compound  system  functional  remark  optical charge-transition level from charge +1 to 0, relative to the 4H-SiC VBM [eV]  E_rel (q: +1 → 0, after the vertical transition) [eV]  optical charge-transition level from charge 0 to +1, relative to the 4H-SiC VBM [eV]  E_rel (q: 0 → +1, after the vertical transition) [eV]  total mass-weighted displacement, +1/0 [amu^½ Å]
V_Si near the interface of SiO2 on the polar faces of 4H-SiC  6.4 Å from the SiO2/4H-SiC(000-1) interface (C face, interface 2), on the SiC side, site bonded to 4 C  hybrid DFT (HSE06)  one site in one model; a metastable level; the defect moves or rebonds away from this site; a broken-symmetry spin state; this method missed its lab check  2.63  0.53  1.60  0.51  2.1